Computed values

1. t-Hf0.5Zr0.5O2 (P42/nmc), -3% biaxial strain relative to the polar phase's (011) plane, lowest-energy orientation for this phase, one Hf16Zr16O64 SQS cell: LDA (remark: not checked against measurements; the tetragonal cell is distorted, and is tetragonal only on average) mean optical permittivity 5.08